B4P2AsSb in Pmm2 / PBEsol / polycrystalline longitudinal sound velocity: 8.179 km s⁻¹ / aggregate shear-wave velocity VS: 5.212 km s⁻¹ / Debye characteristic temperature from elastic data: 716.4 K
ZrMoSi in Fmmm / PBEsol / polycrystalline longitudinal sound velocity: 6.599 km s⁻¹ / aggregate shear-wave velocity VS: 3.806 km s⁻¹ / Debye characteristic temperature from elastic data: 498.7 K
In4AuSb4As in Imm2 / PBEsol / polycrystalline longitudinal sound velocity: 3.049 km s⁻¹ / aggregate shear-wave velocity VS: 1.146 km s⁻¹ / Debye characteristic temperature from elastic data: 122.0 K
Ca2FeCo3Si4 in C222 / PBEsol / polycrystalline longitudinal sound velocity: 6.946 km s⁻¹ / aggregate shear-wave velocity VS: 4.147 km s⁻¹ / Debye characteristic temperature from elastic data: 559.1 K
RuIr3Ga4 in Im-3m / PBEsol / polycrystalline longitudinal sound velocity: 5.066 km s⁻¹ / aggregate shear-wave velocity VS: 2.578 km s⁻¹ / Debye characteristic temperature from elastic data: 360.1 K
VWAl in Cmcm / PBEsol / polycrystalline longitudinal sound velocity: 5.579 km s⁻¹ / aggregate shear-wave velocity VS: 2.834 km s⁻¹ / Debye characteristic temperature from elastic data: 389.4 K
Pt7Al in Fm-3m / PBEsol / polycrystalline longitudinal sound velocity: 4.382 km s⁻¹ / aggregate shear-wave velocity VS: 1.996 km s⁻¹ / Debye characteristic temperature from elastic data: 272.7 K
NaCd2GaSe3S in Cm / PBEsol / polycrystalline longitudinal sound velocity: 3.625 km s⁻¹ / aggregate shear-wave velocity VS: 1.675 km s⁻¹ / Debye characteristic temperature from elastic data: 188.8 K
LiCuGa2Se3S in P1 / PBEsol / polycrystalline longitudinal sound velocity: 4.358 km s⁻¹ / aggregate shear-wave velocity VS: 2.296 km s⁻¹ / Debye characteristic temperature from elastic data: 276.1 K
La3ZrO in Pm-3m / SevenNet-l3i5 (machine-learned potential) / polycrystalline longitudinal sound velocity: 3.601 km s⁻¹ / aggregate shear-wave velocity VS: 1.634 km s⁻¹ / Debye characteristic temperature from elastic data: 184.5 K
Cu2InBSe4 in I-4 / PBEsol / polycrystalline longitudinal sound velocity: 4.516 km s⁻¹ / aggregate shear-wave velocity VS: 2.308 km s⁻¹ / Debye characteristic temperature from elastic data: 282.7 K
BaSr2Ca2Te5 in C2/m / r2SCAN / polycrystalline longitudinal sound velocity: 3.736 km s⁻¹ / aggregate shear-wave velocity VS: 2.185 km s⁻¹ / Debye characteristic temperature from elastic data: 216.9 K
Rh10SnPb in C2/m / PBEsol (remark: doubtful: it relaxed to a cell whose proportions differ from the given one's by over 8%) / polycrystalline longitudinal sound velocity: 5.403 km s⁻¹ / aggregate shear-wave velocity VS: 2.793 km s⁻¹ / Debye characteristic temperature from elastic data: 380.6 K
ScBi3As4O16 in P2 / PBEsol / polycrystalline longitudinal sound velocity: 5.271 km s⁻¹ / aggregate shear-wave velocity VS: 2.613 km s⁻¹ / Debye characteristic temperature from elastic data: 376.8 K
A15 trimolybdenum silicide in Pm-3n / PBEsol / polycrystalline longitudinal sound velocity: 7.102 km s⁻¹ / aggregate shear-wave velocity VS: 3.949 km s⁻¹ / Debye characteristic temperature from elastic data: 538.5 K [observed: Debye temperature 450 K]
HgMg3Te3Se in R3m / PBEsol / polycrystalline longitudinal sound velocity: 3.372 km s⁻¹ / aggregate shear-wave velocity VS: 1.619 km s⁻¹ / Debye characteristic temperature from elastic data: 171.2 K